First-principles data

In the lab, Fe2O3 (R-3c) shows an ordered moment of 5 μB (α, corundum, for Fe, approximate, neutron diffraction) and a saturation magnetisation of 0.00314 T (α (hematite, corundum type), weak moment of canted antiferromagnet). We ran r2SCAN+U+rVV10 on α-Fe2O3 (space group R-3c) and found that its largest atomic moment is 3.88 μB, its magnetisation is 0.00 T and its lead of parallel spins over the best other order is -259.8 meV per magnetic atom.

When NiSc2Se5 (space group P1) is calculated with r2SCAN+rVV10, the energy of formation is -1.25 eV per atom.

We ran DFT (r2SCAN) on a (331) slab of Cs$_2$SiF$_6$ (space group Fm$\bar{3}$m) and found that its surface energy is 0.17 J/m².

We ran r2SCAN+rVV10 on Ni2Sb2Te5 (space group Cm) and found that its density is 7.24 g/cm³, its energy above competing phases is 55 meV/atom, its cohesive energy is 3.26 eV/atom and its states at Fermi level is 0.39 per eV per atom.

We ran DFT (r2SCAN) on SrBiNbO5 (space group Cm) and found that its calculated least direct gap is 3.01 eV.

We ran DFT (r2SCAN) on NiInC (space group Pm) and found that its energy of formation is -0.08 eV per atom.

In experiments on TaCo3 (α, Cu3Au type, Pm-3m), the density is 12.25 g/cm³ (X-ray density, metastable phase, X-ray diffraction). When TaCo$_3$ (space group P6$_3$/mmc) is calculated with DFT (r2SCAN), the density is 12.46 g/cm³ and the states at Fermi level is 0.599 per eV per atom.

When TlPd$_2$TiO$_5$ (space group P$\bar{3}$m1) is calculated with DFT (r2SCAN), the volume is 16.4 Å³ per atom.

When a (010) slab of GaTi$_2$TaO$_8$ (space group P2/c) is calculated with DFT (r2SCAN), the surface energy is 1.17 J/m².

When V$_3$Se$_5$ (space group P$\bar{1}$) is calculated with r2SCAN+rVV10, the net moment is 0.62 μB per atom.

We ran DFT (r2SCAN) on CoAlB3O7(OH) (space group P-43m) and found that its net moment is 0.00 μB per atom.

In the lab, WN2 (hexagonal) shows a density of 7700 kg/m³. We ran DFT (r2SCAN) on WN$_2$ (space group Cm) and found that its density is 9.96 g/cm³ and its cohesive energy is 6.06 eV/atom.